First-principles data

compound & symmetry & system & functional & density of electronic states g(E) within roughly 0.2 eV on either side of the Fermi level [states/eV per atom] \\
\hline
ordered Sn$_{0.125}$Ge$_{0.625}$Si$_{0.25}$ & P3m1 & - & DFT (PBEsol) & 0.089 \\
Nb2MoAl & P42/mmc & on the lattice of V2MoAl & DFT (r2SCAN) & 0.905 \\